Simulation summary

DFT (r2SCAN) gives a Ga atom (bonded to 4 O; 3.94 Å from the defect) at an O vacancy holding one H (charge +1; as H on metal; the missing O was bonded to 2 In and 1 Zn; nearest metals In at 2.1 Å, In at 2.1 Å, Zn at 2.3 Å, Ga at 2.9 Å and Zn at 3.1 Å) in amorphous InGaZnO4 (a-InGaZnO4) (remark: such values missed their lab check; a learned potential made the glass; the structure isn't a minimum in HSE06) a quadrupole coupling C_Q of ⁷¹Ga of 12.9 MHz and a field-gradient asymmetry η of 0.89.